Simulation summary

HSE06 ΔSCF on r²SCAN+rVV10 geometries predicts that an O atom (bonded to H and C, and to Ti of the surface; donating an H bond to O) of intact adsorbed iPrOH on clean anatase TiO$_{2}$(101) (coverage 0.86 per nm²) (remark: not checked against measurements) has an O 1s binding energy shift referenced to the O bonded to H and C in gas-phase isopropyl alcohol of 0.23 eV.